{"formula": "bare W(110)", "case": "band of the S-C stretch of CH2 bonded to C and S (one mode per cell) at the reacting site after the step EtSH → SEt* + H* (EtSH dissociates at a bond to H), 1.1 nm² cell", "xc": "r2SCAN+rVV10", "remark": "not checked against measurements; the product may have lower forms", "integrated IR absorption intensity per cell, polarised along the surface normal [km/mol]": 0.3}
{"formula": "bare (111)-oriented Rh", "case": "band of the symmetric Mo-O stretch of O bonded to Mo and Rh (one mode per cell) at the reacting site after the step MoO2Cl2 → MoO2Cl* + Cl*, supercell cross-section 1.0 nm²", "xc": "DFT (PBEsol)", "remark": "not checked against measurements; the product may have lower forms", "integrated IR absorption intensity per cell, polarised along the surface normal [km/mol]": 0.9}
{"formula": "alpha-cristobalite SiO2 (101) surface carrying 4.9 × 10¹⁴ single silanols/cm²", "case": "band of the O-H stretch of weakly hydrogen-bonded OH bonded to Si (the higher in wavenumber of 2 such; 2 modes per cell) at the reacting site before the step O-H* + Si(nPr)Cl3 → O-Si(nPr)Cl2* + HCl, supercell cross-section 1.6 nm²", "xc": "r2SCAN+rVV10", "remark": "not checked against measurements", "integrated IR absorption intensity per cell, polarised along the surface normal [km/mol]": 8.9}
{"formula": "OH-covered monoclinic HfO2(-111) (2.3 terminal OH nm⁻², 2.3 bridging OH nm⁻²)", "case": "band of the twist of CH2 bonded to C and Ga (mixed with the rock of CH3 bonded to C; the higher in wavenumber of 2 such; one mode per cell) at the reacting site after the step O-H* + GaEt3 → O-GaEt2* + C2H6, supercell cross-section 1.3 nm²", "xc": "DFT (PBEsol)", "remark": "not checked against measurements; the product may have lower forms", "integrated IR absorption intensity per cell, polarised along the surface normal [km/mol]": 0.5}
{"formula": "Si(100)-(2×1) with the dangling bond of each dimer atom saturated by H", "case": "band of the bend of SiH bonded to three Si (10 modes per cell) at the reacting site before the step Si-H* + Hf(MeCp)2Me(OMe) → Si-Hf(MeCp)2(OMe)* + CH4, supercell cross-section 1.2 nm²", "xc": "DFT (PBEsol)", "remark": "not checked against measurements", "integrated IR absorption intensity per cell, polarised along the surface normal [km/mol]": 0.7}
{"formula": "bare (111)-oriented Ir", "case": "band of the antisymmetric deformation of GeH3 bonded to Ir (2 modes per cell) at the reacting site after the step GeH4 → GeH3* + H*, supercell cross-section 1.0 nm²", "xc": "r2SCAN+rVV10", "remark": "not checked against measurements; the product may have lower forms", "integrated IR absorption intensity per cell, polarised along the surface normal [km/mol]": 0.1}
{"formula": "4H-SiC(0001) with 1 ML of OH atop the surface Si atoms", "case": "band of the O-H stretch of hydrogen-bonded OH bonded to Si (7 modes per cell) at the reacting site before the step O-H* + Hf(NMe2)4 → O-Hf(NMe2)3* + HNMe2, supercell cross-section 1.0 nm²", "xc": "DFT (PBEsol)", "remark": "not checked against measurements; an idealized termination", "integrated IR absorption intensity per cell, polarised along the surface normal [km/mol]": 63}
{"formula": "bare Ru(0001)", "case": "band of the umbrella of CH3 bonded to Pt (the higher in wavenumber of 2 such; one mode per cell) at the reacting site after the step Pt(MeCp)Me3 → C9H15Pt* + H* (Pt(MeCp)Me3 dissociates at a C-H bond of the ring's methyl), 1.0 nm² cell", "xc": "r2SCAN+rVV10", "remark": "not checked against measurements; the product may have lower forms", "integrated IR absorption intensity per cell, polarised along the surface normal [km/mol]": 27}